Calculations on Ge substituting for Mo in 2H-MoSe2 in P63/mmc (1 in 8) with r2SCAN+D3(BJ) yield a substitution energy of 4.62 eV.
With DFT-LDA, we obtain for niobium on the tantalum site in Zr₂TaMoC₄ in No. 1 (1/4 substitution) (remark: doubtful: it includes the strain energy of another functional's geometry) a substitution energy of 0.15 eV.
Calculations on Cl substituting for S (2-fold site) in InAlS2 in C2/m (1 in 16) with r2SCAN+SOC (remark: doubtful: it includes the strain energy of another functional's geometry) yield a substitution energy of -0.29 eV.
Calculations on boron on the gallium site (site 1 of 3) in In₃Ga₃As₂Sb₄ in No. 25 (1/6 substitution) with PET-OMAD-S+D3(BJ) (machine-learned potential) yield a substitution energy of 1.44 eV.
With r2SCAN+SOC, we obtain for titanium on the scandium site (site 2 of 3) in Sc₃HfC₂Sb₂ in No. 156 (1/12 substitution) (remark: doubtful: it includes the strain energy of another functional's geometry) a substitution energy of 0.36 eV.
Calculations on Ge substituting for Sn in Ti5Ga2Sn in Fmmm (1 in 4) with DFT-LDA (remark: doubtful: it includes the strain energy of another functional's geometry) yield a substitution energy of -0.78 eV.
With HSE06 hybrid DFT, we obtain for silver on the zinc site in orthorhombic zinc silicon nitride in No. 33 (1/8 substitution) (remark: doubtful: it includes the strain energy of another functional's geometry) a substitution energy of 3.99 eV.
Calculations on sulfur on the carbon site in CaMo₂Ge₂C in No. 123 (1/4 substitution) with PET-OMat-S (machine-learned potential) yield a substitution energy of -0.89 eV.
With r2SCAN+SOC, we obtain for gold on the platinum site in SrPt₂GaAl in No. 119 (1/10 substitution) (remark: doubtful: it includes the strain energy of another functional's geometry) a substitution energy of 0.67 eV.
Calculations on antimony on the phosphorus site in cadmium silicon phosphide (CdSiP₂) in No. 122 (1/16 substitution) with SCAN+rVV10 (remark: doubtful: it includes the strain energy of another functional's geometry) yield a substitution energy of 1.16 eV.
Calculations on arsenic on the antimony site (4-fold site) in Sr₂PdCu₄Sb₃ in No. 21 (1/9 substitution) with PET-OMat-S (machine-learned potential) yield a substitution energy of 0.07 eV.
With DFT (PBEsol), we obtain for strontium on the yttrium site in B2 YAl (1/16 substitution) a substitution energy of 1.06 eV.
Calculations on gallium on the aluminum site in Ti₂WAl in No. 123 (1/8 substitution) with MACE-MPA-0 (machine-learned potential) yield a substitution energy of -0.20 eV.
Calculations on Si substituting for Ge in ThFe2Ge2 in I4/mmm (1 in 10) with HSE06 hybrid DFT yield a substitution energy of -0.60 eV.
Calculations on copper on the indium site (6-fold site) in In₃Se₄ in No. 166 (1/12 substitution) with PET-OMat-S (machine-learned potential) (remark: doubtful: it includes the strain energy of another functional's geometry) yield a substitution energy of 0.68 eV.
With r2SCAN meta-GGA, we obtain for niobium on the zirconium site in Zr₂Co₃Si₄ in No. 14 (1/8 substitution) (remark: doubtful: it includes the strain energy of another functional's geometry) a substitution energy of 0.65 eV.
Calculations on oxygen on the nitrogen site in Sr₄N₂HBr in No. 166 (1/8 substitution) with r2SCAN+D4 (remark: doubtful: it includes the strain energy of another functional's geometry) yield a substitution energy of -2.82 eV.
With r2SCAN meta-GGA, we obtain for Sb substituting for Sn (site 2 of 2) in CaPd12Sn3 in P4/mmm (1 in 6) a substitution energy of 0.30 eV.
With AM05, we obtain for selenium on the oxygen site (site 3 of 4) in SnGe₃O₈ in No. 10 (1/32 substitution) (remark: doubtful: it includes the strain energy of another functional's geometry) a substitution energy of 4.99 eV.
With PET-MAD-S 1.6 (machine-learned potential), we obtain for cadmium on the magnesium site in MgRhGa in No. 157 (1/9 substitution) a substitution energy of 0.73 eV.
Calculations on tellurium on the phosphorus site in AsP in No. 166 (1/26 substitution) with r2SCAN+D3(BJ) yield a substitution energy of 1.44 eV.
With DFT (PBEsol), we obtain for ruthenium on the titanium site in Rb₂TiF₅ in No. 123 (1/4 substitution) a substitution energy of 6.36 eV.
Calculations on Bi substituting for Hf in HfNb4MoN6 in R3 (1 in 4) with MACE-MPA-0 (machine-learned potential) yield a substitution energy of 6.84 eV.
Calculations on cadmium on the zinc site in ZnAl₃ in No. 12 (1/9 substitution) with DFT (PBEsol) yield a substitution energy of 0.32 eV.